First-principles data

## rhombohedral Bi2Se2Te in R3m, two-dimensional crystal, 1 monolayer
HSE06+D3 results
remark: doubtful
electron affinity χ: 4.39 eV

## C15 NbCr2 in Fd-3m
r²SCAN results
cell parameter a: 6.914 Å
density: 7.915 g/cm3
average distance from each atom to its closest neighbor: 2.585 Å
mean nearest-neighbour (NN) distance of chromium for a coordination number of 6: 2.444 Å
experiment: a = 6.98 Å (C15), density = 7.7 g/cm³ (C15, 298 K)

## monoclinic CdHg2Te3 in Cc
HSE06 results
computed energy band gap: 0.44 eV

## tetragonal Sc2Pt8As in P4/mmm
HSE06 results
DOS near E_F (about ±0.4 eV): 0.332 states/eV per atom

## rhombohedral Sc2AsSe in R-3m, (11-20) surface, t_film = 5.7 Å
r2SCAN+SOC results
DOS near E_F (about ±0.2 eV): 0.445 states/eV per atom

## hexagonal TaCrGe in P-62m, (10-10) surface, t_film = 5.8 Å
r²SCAN results
DOS near E_F (about ±0.2 eV): 0.602 states/eV per atom
spin polarization P close to the Fermi level: -46.14 %
largest local magnetic moment (spin contribution): 2.927 μ_B

## VPtSe3Te, I_Se (site 3 of 3) in a sheet, doped with 16.7% iodine
PBEsol results
vacuum work function: 4.82 eV

## orthorhombic LaPtGa2Al in Imm2, (100) surface, t_film = 17.0 Å
BEEF-vdW results
vacuum work function: 4.19 eV

## Ti2MnRh2AuGa2 in P-4m2
HSE06 results
DOS near E_F (about ±0.4 eV): 0.275 states/eV per atom

## hexagonal Rh2Zn4GeSi in P-6m2, Au_Rh (next to 3 Ge and 8 Zn), 1-in-8 replacement
r²SCAN results
ΔE_sub: 1.62 eV

## Mn2HfSnO6 in R3
r²SCAN results
cell parameter a: 5.369 Å
c-axis length: 14.24 Å

## monoclinic Ba2LuBiO6 in C2/m, Si_Bi, 1-in-4 replacement
r2SCANh results
computed width of the largest electronic gap close to E_F: 2.341 eV
computed electronic gap between occupied and empty levels: 0.675 eV
M_tot per cell: 1 μ_B
largest local magnetic moment (spin contribution): 0.224 μ_B

## orthorhombic K2NaLi3Ni2O4 in C222
PBEsol results
cell volume per atom: 13.5 Å³ per atom

## trigonal SnPtS2Te2 in P3m1, Ga_Sn, doped with 25% gallium
LDA results
DOS near E_F (about ±0.4 eV): 0.249 states/eV per atom

## HfTi3Ge2Si6 in C2, neutral Si vacancy (next to 4 Ge, 1 Hf, 5 Si and 4 Ti), 36-atom cell
r²SCAN results
average outward displacement of the defect's nearest neighbors: -0.022 Å
maximum host-atom displacement: 0.133 Å

## Sr8BiSb2AsBr4 in Pm
HSE06 results
Sr4SbAsBr2–Sr4BiSbBr2 mixing energy (P21/m endmembers as reference): 3.594 meV per atom

## rhombohedral ScHfN2 in R-3m
HSE12s results
DOS near E_F (about ±0.2 eV): 0.193 states/eV per atom
avg. Fermi velocity v_F: 9.909 10⁵ m/s

## rhombohedral boron monoselenide in R3m, two-dimensional crystal, 2-layer-thick film
rev-vdW-DF2 results
computed minimum direct band gap: 2.965 eV

## CoPTe in Pca21, (100) surface, 5.8 Å film
r²SCAN results
surface energy: 0.78 J/m2

## orthorhombic Ti2As in Pnma, (001) surface, t_film = 16.3 Å
optB88-vdW results
vacuum work function: 4.22 eV

## cubic KBaHgSb in F-43m, (110) surface, t_film = 5.8 Å
r2SCAN+rVV10 results
ionisation energy: 2.98 eV

## zeta-vanadium pentoxide in C2/m
r²SCAN results
cell parameter a: 15.45 Å
b-axis lattice constant: 3.565 Å
c-axis length: 10.15 Å

## In5Al3As2Sb6 in Pm, Se substituting for As (next to 3 Al and 1 In), 1 in 4
r²SCAN results
cell parameter a: 9.008 Å
b-axis lattice constant: 4.492 Å
c-axis length: 12.43 Å
average of the 4 shortest interatomic distances from the doping site: 2.684 Å
ΔV/V (per-atom volumes): 0.980 %

## Cd2ZnSe3 in P3m1, (11-20) surface, 8.4 Å film
MACE-MPA-0 (machine-learned potential) results
surface energy: 0.24 J/m2